crystal & symmetry & case & functional & result \\
\hline
HfNbPt$_2$Ge$_2$ & Pmn2$_1$, No. 31 & - & r2SCAN & cell length a 3.947 angstrom; unit-cell parameter b 6.541 angstrom; cell parameter along the c axis 7.595 angstrom; mass per unit volume 13.66 g/cc; mean nearest-neighbour (NN) spacing 2.564 angstrom; average distance between Ge and its 9 nearest neighbours 2.672 angstrom \\
TaSnS$_3$Se & Pmc2$_1$, No. 26 & - & r²SCAN+rVV10 & DOS within ~0.4 eV of E$_F$ 0.308 states/eV per atom \\
BaSiGe & P2/m, No. 10 & 1 + 1 superlattice & SevenNet-l3i5 (machine-learned potential) & ΔE$_f$ -0.44 eV/atom \\
Y$_4$AgAuMg$_2$ & P4/mmm, No. 123 & 1 + 1 superlattice & PET-OMat-S (machine-learned potential) & bulk modulus B 54 GPa \\